Ta3AlC2 MAX phase by GGA-PBEsol -> mean density of states in a window of roughly ±0.4 eV centred on E_F 0.198 states/eV per atom
tetragonal Hf-Nb-Al compound HfNb2Al2 [P4/mbm, tetragonal], germanium replacing aluminum, 1/12 substitution by r²SCAN+rVV10 -> mean density of states in a window of roughly ±0.4 eV centred on E_F 0.574 states/eV per atom
orthorhombic tantalum niobium molybdenum boride (Ta2NbMoB4) [Amm2, orthorhombic], neutral hydrogen interstitial defect, periodic cell with 24 atoms by r²SCAN+SOC -> mean density of states in a window of roughly ±0.4 eV centred on E_F 0.306 states/eV per atom
ZrV2Ga4 [I4/mmm] by rev-vdW-DF2 -> mean density of states in a window of roughly ±0.4 eV centred on E_F 0.487 states/eV per atom
Sr2Au6Zn3 [R-3c], neutral Sr vacancy, 44-atom cell by r2SCAN meta-GGA -> mean density of states in a window of roughly ±0.4 eV centred on E_F 0.329 states/eV per atom
L12 TiRh3 by HISS -> mean density of states in a window of roughly ±0.4 eV centred on E_F 0.533 states/eV per atom
tetragonal CaRu2BGe2 [P4/mmm, tetragonal] by r²SCAN-L -> mean density of states in a window of roughly ±0.4 eV centred on E_F 0.369 states/eV per atom
tetragonal tantalum palladium telluride (TaPd6Te) [P4/mmm, tetragonal] by GGA-PBEsol -> mean density of states in a window of roughly ±0.4 eV centred on E_F 0.521 states/eV per atom
tetragonal Hf-Ti-In-Al compound HfTiInAl [P4mm, tetragonal] by GGA-PBEsol -> mean density of states in a window of roughly ±0.4 eV centred on E_F 0.757 states/eV per atom
Ba2PtSi [R3m] by optB86b-vdW -> mean density of states in a window of roughly ±0.4 eV centred on E_F 0.772 states/eV per atom
U3Ga5 [Cmmm], Ge substituting for Ga (site 2 of 3), 5% Ge by r2SCAN meta-GGA -> mean density of states in a window of roughly ±0.4 eV centred on E_F 1.408 states/eV per atom
Ti3S4Se2 [P3m1] by HSE06+D3(BJ) -> mean density of states in a window of roughly ±0.4 eV centred on E_F 0.122 states/eV per atom
Ag3Cu3Al [R3m] by r²SCAN+SOC -> mean density of states in a window of roughly ±0.4 eV centred on E_F 0.267 states/eV per atom
Sr4Sn2Bi5 [P-1], neutral Bi vacancy (site 3 of 3), 33-atom cell by r²SCAN+SOC -> mean density of states in a window of roughly ±0.4 eV centred on E_F 0.409 states/eV per atom
tetragonal La-Ag-Cu compound La4Ag3Cu [P4/mmm, tetragonal], cadmium replacing silver (8-fold site), 1/12 substitution by GGA-PBEsol -> mean density of states in a window of roughly ±0.4 eV centred on E_F 1.059 states/eV per atom
rhombohedral LaYAsSb [R3m, rhombohedral], neutral lanthanum on the yttrium site, periodic cell with 28 atoms by HSE06 hybrid DFT -> mean density of states in a window of roughly ±0.4 eV centred on E_F 0.093 states/eV per atom